DFT results

Within hybrid DFT (HSE06), hcp Ca (crystal structure from r2SCAN) is found to have an average Fermi velocity of 6.47 ×10⁵ m/s. Interstitial N in β-Si3N4 [P63/m] (charge 0, spin 1/2, about Cs symmetry, nucleus: N with 1 N at 1.31 Å and 2 Si at 1.68 to 1.83 Å, part of the defect and with the most spin) was studied in hybrid DFT (HSE06), where its a_iso(¹⁴N) equals 13.8 MHz, its ¹⁴N anisotropic hyperfine constant b (A∥ = a + 2b) equals 24.1 MHz, its ¹⁴N quadrupole coupling constant e²qQ/h equals -3.70 MHz, its quadrupole asymmetry parameter equals 0.72, its atomic spin population (Voronoi partitioning) equals 0.459 electrons and its PAW-sphere s spin population of the atom equals 0.010 electrons.